Within r²SCAN+rVV10, Mg2SnAs2 [P-3m1] is found to have a theoretical minimum direct energy gap of 0.27 eV.